When LiMnFeO₄ in #74 is calculated with r2SCAN+U, the bulk modulus B is 133 GPa.

When a (001)-oriented surface of Tl₂Cu₂GeTe₄ in #72 is calculated with r2SCAN meta-GGA (remark: perhaps lowered by a distortion), the surface energy per unit area is 0.17 J/m2.

When Cd₅Te₄Se in #156 is calculated with r2SCAN+rVV10, the D_calc is 5.74 g/cm³, the energy relative to the most stable decomposition products is 14 meV atom⁻¹ and the cohesive energy E_c is 2.48 eV per atom.

We ran r2SCAN+rVV10 on a (100)-oriented surface of Sr₂SiSe₄ in #40 and found that its surface energy per unit area is 0.55 J/m2.

We ran HSE06+D3 on TmBiTe₃ in #160 and found that its average volume per atom is 31.5 A^3/atom.

When the (01-15) surface of Y2Rh3Al in R-3m is calculated with r2SCAN+rVV10, the E_vac − E_F is 3.66 eV.

We ran r2SCAN+rVV10 on Ni4Sb3Te5 in R3 and found that its average volume per atom is 21.0 A^3/atom.

When a (401̄)-oriented surface of ThNb₂O₇ in #12 is calculated with r2SCAN meta-GGA, the surface energy per unit area is 0.86 J/m2.

When YSc₂Te in #63 is calculated with DFT (PBEsol), the heat of formation is -0.70 eV per atom.

When cubic Na₂WO₄ is calculated with G0W0 with spin-orbit coupling, the theoretical electronic band gap is 7.85 eV.

We ran r2SCAN meta-GGA on GdBiSe₃ in #62 and found that its average volume per atom is 27.2 A^3/atom.

When a (023)-oriented surface of Nb₄C₂P in #63 is calculated with r2SCAN meta-GGA, the surface energy per unit area is 2.10 J/m2.

We ran r2SCAN+U on MnTi₂O₄ in #88 and found that its elastic shear modulus is 50 GPa and its elastic modulus (E) is 135 GPa.

We ran r2SCAN meta-GGA on Pd5PbP in P4/mmm and found that its net magnetic moment μ is 0.00 μ_B/atom.

We ran rev-vdW-DF2 on CaC in #12 and found that its sliding barrier ΔE_slide is 1.61 meV/Å^2 and its interlayer sliding barrier (at the harder gap if there are two) is 1.61 meV/Å^2.

When a (210)-oriented surface of Ti₃AuN in #221 is calculated with DFT (PBEsol), the E_vac − E_F is 3.66 eV.